First-principles data

the gas-phase ion-pair formation e⁻ + SiMe3Et → SiMe3⁺ + C2H5⁻ + e⁻ by r2SCAN-D4//ωB97X-D3(BJ) (remark: not checked against measurements) → thermochemical threshold energy at 0 K 10.14 eV
the reaction HCN* → CN* + H* on Al-terminated Al3Ta(110) by harmonic transition-state theory on r2SCAN+rVV10//rev-vdW-DF2 (remark: the same calculation in rev-vdW-DF2 missed its lab check on barriers) → log10 of the forward rate constant in s⁻¹ (200 °C) 3.1, log10 of the forward rate constant in s⁻¹ (300 °C) 4.9, log10 of the forward rate constant in s⁻¹ (400 °C) 6.2, log10 of the backward rate constant in s⁻¹ (300 °C, per site at unit coverages) 7.4, log10 of the reaction probability per collision from the gas (300 °C) -0.5
Hf(OH)2 + Cl⁺ dissociation channel of isolated HfCl(OH)2⁺ by ωB97M-V//ωB97X-D3(BJ) (remark: not checked against measurements) → dissociation energy at 0 K 11.16 eV
the reaction Al(acac)Cl2* → Al(acac)Cl* + Cl* on Al/Ir-terminated IrAl(110), acac: acetylacetonate by rev-vdW-DF2 (remark: this method puts whole depositions too far uphill) → reaction energy (each species adsorbed separately) -0.28 eV
Nb2O5 glass, one Ne atom, solute at rest in its lowest-energy site in one amorphous cell, centred 2.61 Å from the nearest atom of the solute-free host, minimum solute–host separation r(Ne–O) = 2.67 Å by r2SCAN+rVV10 (remark: a learned potential made the glass) → Bader charge of Ne -0.03 e, largest displacement of an atom of the glass 0.07 Å, strain energy of the glass 0.02 eV
monoclinic ZrO2 (P21/c), Si at the Zr position (Si_Zr), charge +1, spin 1/2, about C1 symmetry, nucleus: O with 3 Zr at 2.08 to 2.17 Å, 2.71 Å from the atom with the most spin by HSE06 hybrid DFT → isotropic ¹⁷O hyperfine coupling a -5.50 MHz, axial ¹⁷O hyperfine coupling b (A∥ = a + 2b) -4.73 MHz, quadrupole coupling eQVzz/h of ¹⁷O 1.07 MHz, field-gradient asymmetry η 0.78, net spin on the atom (in its Voronoi cell) 0.025 electrons, net s spin on the atom (in its PAW sphere) 0.001 electrons
β-Si3N4(0001) surface terminated with 6.0 Si-H and 6.0 NH groups per nm², reaction BuSH → SBu* + H* (by S-H scission, opening one of the surface's Si-N bonds; BuSH = butanethiol), cell footprint 1.50 nm² by r2SCAN+rVV10 (remark: not checked against measurements) → reaction energy (from the separated reactants to the adsorbed products) 0.52 eV
CaMgSi2O6 glass, reaction Ca-O + H2O → Ca-OH + H-O of one molecule with one Ca-O bond, at the bond site of the lowest-energy saddle point identified by PBE0-D3(BJ) on r2SCAN+rVV10 geometries (remark: barely checked against measurements; a learned potential made the glass; probably about 0.2 eV too low, to judge by coupled cluster on molecules; the search is unsure in glasses with a metal; the molecule may have easier ways to react) → activation barrier (from the molecule's lowest state beside the bond) 0.31 eV
initially clean InP(110) with 6.1 adsorbed HF molecules per nm², removal of one surface atom as InF3(g), simulation cell with a 1.47 nm² cross-section parallel to the surface by rev-vdW-DF2//r2SCAN+rVV10 (remark: not checked against measurements; an upper bound) → removal energy (at the easiest site found, with any ligands taken from the surface) 4.13 eV
glassy AlOF, vacancy left by removing a top Al atom (originally bonded to 4 F and 2 O) and 3 F, for a reconstructed variant of the surface, lateral cell area 1.39 nm² by ωB97M-V//r2SCAN+rVV10 (remark: not checked against measurements; one site of one small amorphous model) → change in energy once the other metal atoms can change sites -0.67 eV
orthorhombic ZrHfO4 (Cmmm), Zn at the Zr position (Zn_Zr) by HSE06 hybrid DFT → highest stable charge 3 e, lowest stable charge -2 e
second transition state in the aqueous oxidation of the Si-H bond of Si(SiH3)(CH3)(OH)-H (a cluster model of silicon with carbon) by peracetic acid, 3 further explicit waters, etchant at 1 mol/L, multistep oxidation; at this point: H-O forms, Si-H breaks and O-O breaks by ωB97M-V/SMD//B3LYP-D4 → Si-H Wiberg bond order (bond to the leaving group) 0.65, intrinsic atomic orbital charge on the central Si 1.21 e, intrinsic atomic orbital charge on the leaving H -0.17 e